First-principles data

1. α-cristobalite SiO$_2$(101) with single silanols (one OH per surface Si) at 4.9 per nm², reaction O-SiMe3* + H2O → O-H* + SiMe3(OH) (inhibitor's displacement; following O-H* + SiMe3(NMe2) → O-SiMe3* + HNMe2; the grafted Si is bonded to one O of the surface), lateral cell area of 1.63 nm²: ωB97M-V//r2SCAN+rVV10 with a CCSD(T) cluster correction (remark: not checked against measurements) adsorption energy before reaction (negative if bound) -0.62 eV, reaction energy (from the separated reactants to the separated products) 0.55 eV, reaction energy (from the separated reactants to the adsorbed products, before desorption) -0.30 eV, desorption energy of the gaseous product 0.85 eV
2. hydrogen-passivated (2×1) reconstruction of the silicon (001) surface, outside the reaction site, reaction Si2Cl6(g) → SiCl3* + SiCl3* (dissociative adsorption) at the two atoms of one dimer (bare Si and bare Si), lateral cell area of 2.36 nm²: RPBE//r2SCAN+rVV10 (remark: not checked against measurements) adsorption energy before reaction (negative if bound) 0.63 eV, reaction energy (from the separated reactants to the product) -1.31 eV